## product-side complex on the gas-phase ligand-exchange pathway from Mo(CH3)2F4 + Al(CH3)3 to Mo(CH3)3F3 + Al(CH3)2F, spin-zero state
PW6B95-D3(BJ)//ωB97X-D3(BJ) results
remark: not checked against measurements
enthalpy at 298 K relative to the separated reactants: -208.6 kJ/mol

## encounter complex for gas-phase conversion of SnH(CH3)3 and AlH3 into SnH2(CH3)2 and AlH2(CH3) by ligand exchange, spin-zero state
PBE0-D3(BJ)//ωB97X-D3(BJ) results
remark: not checked against measurements
enthalpy at 298 K relative to the separated reactants: -53.5 kJ/mol

## gas-phase product complex Sn(N(CH3)2)3I·HN(CH3)2 from the protonolysis Sn(N(CH3)2)4 + HI, spin-zero state
PBE0-D3(BJ)//ωB97X-D3(BJ) results
remark: not checked against measurements
enthalpy at 298 K relative to the separated reactants: -151.6 kJ/mol

## an intermediate of the gas-phase ligand exchange Si(CH3)3(N(CH3)2) + SiCl(CH3)3 → SiCl(CH3)2(N(CH3)2) + Si(CH3)4, singlet, whose only reacting bonds are the old Si-C and the new Si-C
PBE0-D3(BJ)//ωB97X-D3(BJ) results
remark: not checked against measurements
enthalpy at 298 K relative to the separated reactants: 169.0 kJ/mol